Formula, Symmetry, Method, Result
Ag3 Ga1, Pm-3m, LDA (VWN), density of states within about 0.2 eV of the Fermi energy 0.331 states/eV per atom; average vF 10.77 10⁵ m/s
VNb, P4/nmm, PBEsol, density of states within about 0.2 eV of the Fermi energy 1.496 states/eV per atom; average vF 3.937 10⁵ m/s; free-carrier plasma energy averaged over all directions 7.267 eV; Drude ħω_p (ab-plane component) 7.382 eV; c-axis Drude plasma frequency 7.030 eV; direction-averaged resistivity scaling figure of merit (ρ0λ) 4.512 10⁻¹⁶ Ω m²